First-principles data

Calculations on YMnSi₂ (space group P2₁/m) with DFT-r2SCAN yield a density of states at the Fermi energy of 0.40 per eV per atom. With r²SCAN+rVV10, we obtain for La4SiTe2Se (space group P2/m) an imaginary part of the interband dielectric function at 0.5 eV of 14, an imaginary part of the interband dielectric function at 0.75 eV of 9.7, an imaginary part of the interband dielectric function at 1 eV of 4.6, an imaginary part of the interband dielectric function at 1.25 eV of 3.6, an imaginary part of the interband dielectric function at 1.5 eV of 5.7 and an imaginary part of the interband dielectric function at 2 eV of 5.6. Calculations on VPd₆Sn (space group P4/mmm) with DFT-r2SCAN yield an ωp of 2.69 eV, an rms band velocity at the Fermi level of 3.31 ×10⁵ m/s, an electrical resistivity times electron MFP of 25.4 ×10⁻¹⁶ Ω m², a lowest plasma frequency ωp of 2.07 eV, a Drude plasma energy (maximum over directions) of 2.94 eV and a resistivity × MFP along the best axis of 22.1 ×10⁻¹⁶ Ω m². Calculations on LaMg₉Zn₂ (space group I4₁/amd) with DFT-r2SCAN yield a mean Bader basin volume V_Bader of La of 30.5 Å3, a mean Bader basin volume V_Bader of Mg of 12.5 Å3 and a mean Bader basin volume V_Bader of Zn of 54.2 Å3.